DFT results

HSE06 gives Mg2ScSn (No. 123) a density of states within about 0.4 eV of the Fermi level of 0.282 states/eV per atom.

r2SCAN predicts that a neutral Rh-on-Pt antisite defect in BPt2Rh4Sc2 (No. 139) (periodic cell with 36 atoms) has a density of states within about 0.4 eV of the Fermi level of 0.635 states/eV per atom.

r2SCAN+SOC gives a neutral N vacancy (site 3 of 3) in C2Hf4N3Zr (No. 107) (periodic cell with 50 atoms) a density of states within about 0.4 eV of the Fermi level of 0.241 states/eV per atom.

EV93 gives NbS2 (No. 63) a density of states within about 0.4 eV of the Fermi level of 0.705 states/eV per atom.

EV93 predicts that a neutral Bi vacancy (site 3 of 4) in Bi9La2Sr (No. 123) (periodic cell with 24 atoms) has a density of states within about 0.4 eV of the Fermi level of 0.565 states/eV per atom.

r2SCAN+SOC predicts that Au on the Ir site in Ir2Mg2Si (No. 12) (site fraction 1/12) has a density of states within about 0.4 eV of the Fermi level of 0.358 states/eV per atom.

MS1 gives Zr on the Ti site (site 3 of 3) in Al2C2HfTi3 (No. 156) (site fraction 1/12) a density of states within about 0.4 eV of the Fermi level of 0.359 states/eV per atom.

PBEsol gives W on the Hf site in Hf2S (No. 164) (site fraction 1/18) a density of states within about 0.4 eV of the Fermi level of 0.411 states/eV per atom.

LDA predicts that Sc2S (P63mc) has a density of states within about 0.4 eV of the Fermi level of 0.988 states/eV per atom.

r2SCAN predicts that InMg2NbRh4 (No. 123) has a density of states within about 0.4 eV of the Fermi level of 0.311 states/eV per atom.

optPBE-vdW gives a neutral La vacancy (13-fold site) in La2MgY (No. 12) (periodic cell with 32 atoms) a density of states within about 0.4 eV of the Fermi level of 1.372 states/eV per atom.

r2SCAN gives Al on the Ga site (site 2 of 3) in CuGa8Mg2 (No. 65) (site fraction 1/24) a density of states within about 0.4 eV of the Fermi level of 0.327 states/eV per atom.

vdW-DF2 gives NiZn3Zr4 (No. 123) a density of states within about 0.4 eV of the Fermi level of 0.811 states/eV per atom.

PBEsol gives Pd on the Ir site in Ge2Ir3Sc3Si (No. 157) (site fraction 1/9) a density of states within about 0.4 eV of the Fermi level of 0.390 states/eV per atom.

GAM gives Pd5Se4 (No. 14) a density of states within about 0.4 eV of the Fermi level of 0.483 states/eV per atom.

r2SCAN+rVV10 gives Mn on the Ni site (next to 2 Ag, 4 Cu, 4 Ni and 2 Sn) in AgCu4Ni8Sn3 (No. 47) (site fraction 1/16) a density of states within about 0.4 eV of the Fermi level of 0.468 states/eV per atom, a spin polarisation near the Fermi level of -6.75 %, a net spin moment of the cell of 3.868 μB and a largest spin moment on one atom of 3.895 μB.